First-principles data

RPBE//rev-vdW-DF2 run on AlH(CH3)2* on I-precovered Al-terminated γ-TiAl(110) (7.3 I per nm²), 1.37 nm² cell (remark: the same calculation in rev-vdW-DF2 missed its lab check on clean surfaces; the surface itself rearranges; the layer rearranges into a lower form than its reference; an adsorbed state may be short-lived; the layer has a lower arrangement that the search missed; the search may have missed a lower arrangement of the layer; may include a further rebuilding of the surface) finished: E_ads (negative if bound) = -0.13 eV
ωB97M-V/SMD//B3LYP-D4 with no outer waters run on [Sc(C3H2O4)(H2O)4]⁺(aq) + C3H2O4²⁻(aq) ⇌ [Sc(C3H2O4)2(H2O)2]⁻(aq) + 2 H2O, ligand, in any protonation state: malonate (remark: this method missed its lab check; the method's mean absolute error on like measurements is 9.3 log units) finished: base-10 logarithm of the binding constant K at 25 °C = 17.0, ΔG° of reaction at 25 °C = -96.8 kJ mol⁻¹
rev-vdW-DF2 run on amorphous SiO2 with a surface OH density of 4.1 nm⁻², band of the antisymmetric Si-O stretch of OH bonded to Si (mixed with the bend of OH bonded to Si; one mode per cell) at the reacting site before the step O-H* + HfCl4 → O-HfCl3* + HCl, 1.5 nm² cell (remark: such values missed their lab check in r2SCAN+rVV10; one small patch, and a learned potential made the glass) finished: harmonic vibrational wavenumber ν̃ = 1019 cm⁻¹
HSE06 ΔSCF on r2SCAN+rVV10 geometries run on hydroxylated monoclinic HfO2(-111) surface (2.3 terminal OH/nm², 2.3 bridging OH/nm²), O atom (in C6H14O2Ti; bonded to C and Ti) of the adsorbed product of the step O-H* + O-Ti(OiPr)3* → (O)2Ti(OiPr)2* + iPrOH (earlier: Ti(OiPr)4 binds at O-H and loses OiPr as iPrOH), coverage 0.76 per nm² (remark: its lab check passed, but had no case like this; the product may have lower forms) finished: binding energy E_b of the oxygen 1s level with respect to the vacuum level of the surface without adsorbates (calibrated to one measured line) = 536.22 eV, ΔE_B(O 1s) relative to the substrate line = 1.03 eV
DFT-HSE06 run on near-interface H interstitial at HfO2 on GaN(0001), 0.1 Å into the GaN from interface 2, the N face, (000-1), of GaN against HfO2, bonded to 1 N at charge +1, bonded to 2 Hf at charge -1 (remark: one site in one model; this method missed its lab check) finished: ε(+1/-1) − E_VBM, GaN = 2.92 eV, trap level (+1/-1) below E_C of GaN = 0.30 eV, Fermi level above the amorphous HfO2 VBM at which charge states +1 and -1 have equal formation energy = 3.60 eV, (+1/-1) charge transition level below the CBM of amorphous HfO2 = 1.95 eV
r2SCAN+rVV10 on rev-vdW-DF2 geometries run on bare tetragonal SrTiO3(001), SrO-ended, ordered monolayer of the sulfonic acid C8H18O3S (R-SO3H → RSO3* + H*, R = octyl, H* on a surface anion) (remark: this kind of calculation missed its lab check) finished: SAM packing density with the lowest energy per adsorbate (2.2 vs 3.3 vs 4.95) = 2.20 molecules/nm²
DD-r2SCAN run on alpha-Al2O3, O-site Te, net spin 0 μB at charge 0 and 1 μB at charge -1 (remark: one charge is never the lowest (negative U); one vibration describes it poorly; from an extrapolated curve; such barriers missed their lab check, and real ones can be far lower) finished: classical activation energy for electron capture at charge 0, from the CC diagram = 0.46 eV, ΔE_b for e⁻ capture (Marcus), initial charge state 0 = 0.33 eV
transition-state theory on HSE06-D3(BJ)//r2SCAN+rVV10 run on bare NiO(100), ligand transfer O* + CCl4 → O-CCl3* + Cl*, which hands Cl to a top Ni atom (originally bonded to 5 O), 1.38 nm² cell (remark: not checked against measurements; a spin crossing wasn't calculated; its electronic state is in doubt; other bonds change too) finished: log10 of the rate per vacant site in s⁻¹ for barrier crossing from the gas phase, 1 Torr and 150 °C = -18.1, log10 of the rate per vacant site in s⁻¹ for barrier crossing from the gas phase, 1 Torr and 250 °C = -14.1, log10 of the rate per vacant site in s⁻¹ for barrier crossing from the gas phase, 1 Torr and 350 °C = -11.4
TASK on r2SCAN geometries run on ZnO (P63mc) with B on 1.39% of the Zn sites (5.9×10²⁰ cm⁻³), periodic array of neutral dopants, at the undoped r2SCAN lattice, no spin-orbit coupling (remark: not checked against measurements) finished: ΔE_VBM (doped minus undoped, host cores aligned) = -0.031 eV, valence-band-edge spectral weight after doping = 93 %, B contribution to the valence band maximum = 0.0 %, doping-induced conduction band edge shift (aligned at the host cores) = -0.069 eV, remaining spectral weight at the bottom of the conduction band = 98 %, B character at the bottom of the conduction band = 0.4 %
DFT-HSE06 run on Al7BN8 [Cm], Al-site Bi, an ordered alloy, on the 4b site with 4 N neighbours at a mean 1.88 Å finished: Bi–N nearest-neighbour bond length for charge +2 = 2.04 Å, off-center displacement of Bi (charge state +2) = 0.03 Å, Bi–N nearest-neighbour bond length for charge +1 = 2.09 Å, off-center displacement of Bi (charge state +1) = 0.13 Å, Bi–N nearest-neighbour bond length for charge 0 = 2.12 Å, off-center displacement of Bi (charge state 0) = 0.18 Å
rev-vdW-DF2 run on Mo(C6H6)2 adsorbed on Mo(321) with an O precoverage of 10.8 nm⁻², 1.67 nm² cell (remark: includes a transfer of charge that depends on the cell, and is probably overstated; an adsorbed state may be short-lived; it may split as it lands) finished: longest Mo-C bond length in the adsorbate = 2.28 Å, d_C–C of the adsorbed species = 1.42 Å
RPBE ΔSCF on r2SCAN+rVV10 geometries run on bare, unpassivated NiSi(010) (space group No. 62, Pnma setting, b shortest), C atom (bonded to 3 H and C; one of 2 alike) of intact adsorbed SiH3(NEt2), coverage 0.89 per nm² (remark: not checked against measurements; the thin slab distorts; the surface is metastable, as it has a lower form) finished: core-level C 1s binding-energy shift (relative to C bonded to 3 H and C in gaseous SiH3(NEt2), after adding the adsorbate-free surface's work function) = -0.78 eV
optB88-vdW//rev-vdW-DF2 run on reaction SiH3CH3* → CH3* + SiH3* on Si-terminated tetragonal MoSi2(112) precovered with 3.6 (Cp) per nm², 1.65 nm² cell (remark: the same calculation in rev-vdW-DF2 missed its lab check on clean surfaces' barriers; the barrier may be too high, as the path starts above the reactants' lowest state; the layer rearranges into a higher form than its reference, and a lower one may exist; the search may have missed a lower arrangement of the layer) finished: energy barrier for the surface reaction from the adsorbed initial state = 2.70 eV, E_TS relative to the gas-phase reactant = 2.29 eV
B3LYP-D4/C-PCM run on third transition state in the aqueous cleavage of the Si-N bond of Si(NHSiH3)(OH)2-NHSiH3 (a cluster model of silicon nitride) by HO2⁻ (keeping its O-O bond), 3 further explicit waters, etchant at 1 mol/L, associative path; at this point: Si-N breaks finished: Si–N(leaving group) distance = 2.450 Å, absolute value of the imaginary frequency = 140 cm⁻¹
RPBE//rev-vdW-DF2 run on RhCl(CO)2* + H* → Rh(CO)2* + HCl* on Rh(211) (11.2 H/nm² precoverage), 1.07 nm² cell (remark: the barrier may be too low, as DFT didn't follow the whole path; DFT didn't follow the whole path) finished: activation barrier from reactants adsorbed at infinite separation = 0.90 eV
PBEsol on r2SCAN geometries run on an extra Ta atom in amorphous Ta2N, relaxed from the largest voids, mean over sites (remark: not checked against measurements; a learned potential made the glass; the glass settled further at some sites) finished: E_sol vs. bulk Ta = -0.08 eV